When RbTa(PO4)2 [C2/m] is calculated with r²SCAN+rVV10, the shear modulus G is 26 GPa and the Young's modulus is 63 GPa.

We ran DFT (r2SCAN) on Dy2Ni3Si5 [Ibam] and found that its shear modulus G is 85 GPa and its Young's modulus is 214 GPa.

When MoZn [Fd-3m] is calculated with DFT (r2SCAN), the shear modulus G is 78 GPa and the Young's modulus is 200 GPa.

We ran DFT (r2SCAN) on Os2Ge [Pnma] and found that its shear modulus G is 128 GPa and its Young's modulus is 336 GPa.

We ran DFT (r2SCAN) on V5Mn4Os [P4/mmm] and found that its shear modulus G is 92 GPa and its Young's modulus is 216 GPa.

We ran r²SCAN+rVV10 on Rb2HgSe2 [Pbam] and found that its shear modulus G is 8 GPa and its Young's modulus is 21 GPa.

When bixbyite In2O3 [Ia-3] is calculated with r²SCAN+rVV10, the shear modulus G is 64 GPa and the Young's modulus is 172 GPa. Experimentally, In2O3 (phase not stated) has a Young's modulus of 160.03 GPa (film, 298 K, crystallised by plasma bombardment at -800 V bias, on glass, 30 nm indentation depth, nanoindentation).

When Ca5Ga6O14 [Cmc21] is calculated with DFT (r2SCAN), the shear modulus G is 41 GPa and the Young's modulus is 109 GPa.

We ran DFT (r2SCAN) on Zr3SnC [Cmcm] and found that its shear modulus G is 77 GPa and its Young's modulus is 194 GPa.

When BaNd2ZnO5 [I4/mcm] is calculated with r²SCAN+rVV10, the shear modulus G is 71 GPa and the Young's modulus is 181 GPa.

We ran r²SCAN+rVV10 on In8Te3Se16S [I4/m] and found that its shear modulus G is 18 GPa and its Young's modulus is 45 GPa.

We ran r²SCAN+U on Li7W5O16 [P1] and found that its shear modulus G is 46 GPa and its Young's modulus is 117 GPa.

We ran DFT (r2SCAN) on VCuAl2 [P4/mmm] and found that its shear modulus G is 71 GPa and its Young's modulus is 179 GPa.

When Hf2Ir [Fd-3m] is calculated with DFT (r2SCAN), the shear modulus G is 53 GPa and the Young's modulus is 143 GPa.

When Sb3Te2S [P-3m1] is calculated with r²SCAN+rVV10, the shear modulus G is 20 GPa and the Young's modulus is 49 GPa.

We ran DFT (r2SCAN) on Ir7Pt [Fm-3m] and found that its shear modulus G is 213 GPa and its Young's modulus is 535 GPa.

We ran DFT (r2SCAN) on Zr6O [P-31m] and found that its shear modulus G is 54 GPa and its Young's modulus is 141 GPa.

When orthorhombic iridium monosilicide is calculated with DFT (LDA), the shear modulus G is 92 GPa and the Young's modulus is 244 GPa.

When BaCaSn2 [Pmmn] is calculated with DFT (r2SCAN), the shear modulus G is 20 GPa and the Young's modulus is 50 GPa.

When Cu2BeSnTe4 [Pmn21] is calculated with r²SCAN+rVV10, the shear modulus G is 27 GPa and the Young's modulus is 70 GPa.

When Ca3GeN3 [R-3] is calculated with DFT (r2SCAN), the shear modulus G is 56 GPa and the Young's modulus is 137 GPa.

We ran r²SCAN+rVV10 on CO2 (carbon dioxide) [R-3c] and found that its shear modulus G is 5 GPa and its Young's modulus is 12 GPa. In the lab, CO2 (solid, Pa-3) shows a Young's modulus of 13.12 GPa (80 K).

When TiTa8 [I4/mmm] is calculated with r²SCAN+rVV10, the shear modulus G is 54 GPa and the Young's modulus is 149 GPa.

We ran DFT (r2SCAN) on Ca3Rh4Ga4 [I-43m] and found that its shear modulus G is 37 GPa and its Young's modulus is 98 GPa.

When Y15CrO16(O2)8 [Cm] is calculated with DFT (r2SCAN), the shear modulus G is 59 GPa and the Young's modulus is 157 GPa.

We ran r²SCAN+rVV10 on NaGe2N3 [Cmc21] and found that its shear modulus G is 85 GPa and its Young's modulus is 215 GPa.

We ran r²SCAN+U on CuFeO(PO4) [Pnma] and found that its shear modulus G is 61 GPa and its Young's modulus is 161 GPa.

We ran DFT (r2SCAN) on TiTa2Mo [F-43m] and found that its shear modulus G is 45 GPa and its Young's modulus is 126 GPa.

When Sc2HfN3 [P-3m1] is calculated with r²SCAN+rVV10, the shear modulus G is 184 GPa and the Young's modulus is 439 GPa.

We ran DFT (r2SCAN) on DyCuOSe [P4/nmm] and found that its shear modulus G is 41 GPa and its Young's modulus is 108 GPa.

We ran DFT (r2SCAN) on Fe5Co4 [I4/mmm] and found that its shear modulus G is 112 GPa and its Young's modulus is 282 GPa.

When CaHg3Se4 [P-43m] is calculated with r²SCAN+rVV10, the shear modulus G is 8 GPa and the Young's modulus is 22 GPa.